First-principles data

At the AM05+SOC level, V4In3 (P6/mmm) (with the lattice vectors of Ti4In3) (remark: doubtful) shows a total magnetic moment per atom of 0.30 Bohr magnetons per atom. According to HISS, MnCo4Ga3 (R-3m) ((0001) in-plane biaxial strain of -3.6%, no out-of-plane cell relaxation) has a total magnetic moment per atom of 1.37 Bohr magnetons per atom. According to TASK, CdMnTe2 (Pmm2) (remark: not the ground state) has a total magnetic moment per atom of 1.25 Bohr magnetons per atom. According to DFT (PBEsol), ZrFeIrIn (F-43m) (with the lattice vectors of TiFeIrIn) has a total magnetic moment per atom of 0.00 Bohr magnetons per atom. At the DFT (PBEsol) level, ErMnFe4 (F-43m) shows a total magnetic moment per atom of 2.10 Bohr magnetons per atom. According to DFT (PBEsol), Mg2MnHf3Ir6 (Immm) has a total magnetic moment per atom of 0.41 Bohr magnetons per atom. According to HSE06 hybrid DFT, Sr2IrRuFe2Ge4 (C222) (remark: doubtful: the cells may be in different spin or electronic states, so their differences needn't come from the stated change) has a total magnetic moment per atom of 0.61 Bohr magnetons per atom. At the DFT (PBEsol) level, FeRh2In (R-3m) (remark: not the ground state) shows a total magnetic moment per atom of 0.00 Bohr magnetons per atom. According to rVV10, TiPt2Se4Te2 (P-3m1) (-1% axial strain in the [11-20] direction) has a total magnetic moment per atom of 0.03 Bohr magnetons per atom. At the DFT (PBEsol) level, CoPt3Ni4 (P4/mmm) shows a total magnetic moment per atom of 0.68 Bohr magnetons per atom. At the r2SCAN meta-GGA level, Mn2Ni3Cu (P4/mmm) shows a total magnetic moment per atom of 0.00 Bohr magnetons per atom. At the r2SCAN meta-GGA level, CuMn2InS4 (I-42m) shows a total magnetic moment per atom of 0.00 Bohr magnetons per atom.